{"formula": "tetragonal rutile tin dioxide", "case": "nitrogen–indium defect pair (N_O–In_Sn)", "xc": "PBE0", "remark": "In_Sn–N_O(+4) may not be converged; N_O(+4) may not be converged; the host may rearrange around N_O(+4)", "binding energy (positive = bound) for In_Sn^{0} + N_O^{4+} ⇌ (In_Sn-N_O)^{4+} [eV]": 3.32}
{"formula": "gallium antimonide", "case": "beryllium–beryllium defect pair (Be_Ga–Be_Ga)", "xc": "DFT-r2SCAN", "binding energy (positive = bound) for Be_Ga^{-} + Be_Ga^{-} ⇌ (Be_Ga-Be_Ga)^{2-} [eV]": -0.24}
{"formula": "ordered ZnSn0.5Ge0.5P2(101) slab", "sg": "I-4", "case": "half a plane of P termination above Zn, P and Ge, from the bulk band edges", "xc": "DFT-HSE06", "EA [eV]": 3.42}
{"formula": "SnTaS2", "sg": "P63/mmc", "case": "neutral sulfur vacancy, S-rich", "xc": "DFT-r2SCAN", "formation energy without structural relaxation [eV]": 4.13, "total magnetic moment change ΔM [μ_B]": 0.0}
{"formula": "PbPo0.514Se0.486", "sg": "Fm-3m", "case": "random-alloy phase", "xc": "r²SCAN+rVV10", "ΔHf [eV atom⁻¹]": -0.47}
{"formula": "Sr2MgN2(010) slab", "sg": "Ibam", "case": "Sr termination above N", "xc": "DFT-r2SCAN", "surface energy per unit area [J m-2]": 0.92}
{"formula": "KSb", "sg": "P21/c", "case": "O on Sb's site, site 4e at 0.32 0.6 0.29", "xc": "r²SCAN+rVV10 with HSE06 band edges", "unpaired electron number in the q = +1 state": 0.00, "unpaired electron number in the q = 0 state": 1, "unpaired electron number in the q = -1 state": 0.00}
{"formula": "gallium nitride", "case": "zinc–lithium defect pair (Zn_Ga–Li_Ga)", "xc": "DFT-r2SCAN", "remark": "the host may rearrange around Li_Ga–Zn_Ga(0)", "transition level ε(0/−) measured from the VBM [eV]": 0.19}